Computed values

Calculations on the beryllium oxide BeO (P63mc, hexagonal) (B4 structure, fully relaxed (pure) shear in the (0001)[1-100] system) with r²SCAN yield a Be-O bond length (most elongated bond of this type) under a shear strain of 0% of 1.645 Å, a Be-O bond length (most elongated bond of this type) under a shear strain of 1.4% of 1.650 Å, a Be-O bond length (most elongated bond of this type) under a shear strain of 3.5% of 1.658 Å, a Be-O bond length (most elongated bond of this type) under a shear strain of 7% of 1.672 Å, a Be-O bond length (most elongated bond of this type) under a shear strain of 10.5% of 1.688 Å and a Be-O bond length (most elongated bond of this type) under a shear strain of 14% of 1.706 Å.